DFT results

PBEsol+D3 predicts that a nanosheet of In2S2Se has an E_vac − E_VBM of 6.5 eV.